Simulation summary

We ran r²SCAN on Fe2NbZr3 (P4/mmm) and found that its mean density of states in a window of roughly ±0.2 eV centred on EF is 0.644 states/eV per atom, its polycrystalline shear modulus in the Voigt-Reuss-Hill approximation is 62.92 GPa, its Young's modulus (Voigt–Reuss–Hill average) is 165.4 GPa, its elastic constant C11 is 272.6 GPa, its elastic constant C12 is 85.93 GPa and its elastic constant C13 is 104.7 GPa.

We ran SevenNet-0 (machine-learned potential) on AuFe4GeC2 (P-6m2) and found that its elastic constant C44 is 27.35 GPa, its Poisson's ratio (Voigt–Reuss–Hill average) is 0.390, its longitudinal acoustic velocity (polycrystalline average) is 5.154 km/s, its transverse sound velocity vt of the polycrystalline aggregate is 2.191 km/s and its Debye temperature (elastic) is 328.4 K.